First-principles data

| formula | symmetry | theory | incompressibility [GPa] |
|---|---|---|---|
| VFe5 | P4/mmm | r2SCAN meta-GGA | 156 |